Q: What does DFT-r2SCAN give for the (101) surface of W-Co-Al compound WCo₃Al₂ in P4/mmm (10.5 Å film) (remark: doubtful)?
A: The N(E) within ~0.2 eV of EF is 0.429 states/eV per atom, the DOS spin polarization near EF is 18.48 % and the maximum spin magnetic moment on a single atom is 1.428 μ_B.